Simulation summary

r2SCAN predicts that IrBeB (space group Pmn21) has a ΔHf of -0.3 eV/atom.
r2SCAN predicts that ThSbS (space group Immm) has a ΔHf of -1.6 eV/atom.